[hybrid DFT (HSE06)] CsRbSb2STe3 (#1) (remark: doubtful: it includes the strain energy of another functional's geometry): energy relative to the composition-weighted average of Rb2Sb2STe3 and Cs2Sb2STe3 in their P1 forms = -4.907 meV/atom